Ru, (0001) plane strained biaxially by -1.6% / DFT-PBEsol (remark: doubtful) / E_strained − E_unstrained: 15.90 meV per atom
aluminum selenide (AlSe) (space group Fm-3m, #225) / hybrid DFT (HSE06) / electronic density of states near the Fermi level (within about 0.2 eV): 0.409 states/eV per atom / mean carrier speed at the Fermi energy: 8.850 10⁵ m/s